Simulation summary

Formula  Symmetry  Functional  Electron effective mass [m₀]  experimental value
silicon(IV) oxide (SiO$_2$)  C2/c  r²SCAN  0.58  SiO2 (amorphous): electron mass 0.5 m_e (film, tunnelling effective mass, thermally grown thin oxide, Fowler-Nordheim tunnelling)
Cs$_3$Ca$_2$NpSe$_6$  C2/m  r2SCAN+rVV10  3.90  -
Li3Nd2PmSe6  C2/m  r²SCAN  0.44  -
RbSi$_3$As$_3$  Pbam  r2SCAN+rVV10  0.38  -
Ca$_4$PBr$_5$  C2/m  r2SCAN+rVV10  0.56  -
Hg2P2Se6  C2/c  r2SCAN+rVV10  0.40  -
Tl2VBrCl5  Imm2  r2SCAN+U+rVV10  2.90  -
disodium rhodizonate (NaC$_3$O$_3$)  -  r²SCAN  2.40  -
Mn$_4$O(PO$_4$)$_2$  P2$_1$/c  r2SCAN+U  0.50  -
YMoN3  P21/m  r²SCAN  0.66  -
CaLaMgTaO6  Pc  r²SCAN  2.60  -
Cs$_3$TlTh$_2$Te$_6$  C2/m  r2SCAN+rVV10  0.77  -
C$_3$H$_5$N$_7$O$_5$  P2$_1$  r2SCAN+rVV10  6.60  -
GdTeI  Pmmn  r2SCAN+rVV10  1.80  -
TlBaVS$_4$  P2$_1$/m  r2SCAN+rVV10  1.80  -
zinc zirconate (ZnZrO$_3$)  R-3c  r²SCAN  0.50  -
NaPbF$_5$  C2/c  r²SCAN  0.93  -
AgCuZrS$_3$  Cmcm  r²SCAN  0.78  -
BaAg2Se2  I4/mmm  r2SCAN+rVV10  0.18  -
NH4Sb(PO4)F·H2O  P-1  r2SCAN+rVV10  1.10  -
CaReO$_4$Cl  C2/m  r²SCAN  5.80  -
silver indium disulfide (AgInS$_2$)  R3m  r²SCAN  0.14  -
Ba3Mn2TaO9  C2/m  r2SCAN+U  1.20  -
Cs$_3$Er(AsO$_4$)$_2$  P-3m1  r²SCAN  0.44  -
PbLu2F8  C2/m  r²SCAN  1.10  -
CH$_{10}$Cl$_3$MnNO$_2$  P2$_1$/c  r2SCAN+U+rVV10  0.58  -
KBrCl$_6$  C2/m  r2SCAN+rVV10  0.91  -
Rb$_3$Na$_2$TlBi$_2$  P3m1  r2SCAN+rVV10  0.57  -
Ba3OsN3  P63/m  r²SCAN  1.50  -
Rb$_2$NbPdS$_4$  Fddd  r2SCAN+rVV10  2.40  -
RbBiMnI$_6$  P312  r2SCAN+U+rVV10  1.10  -
RbSrVCl6  P312  r2SCAN+U+rVV10  13.00  -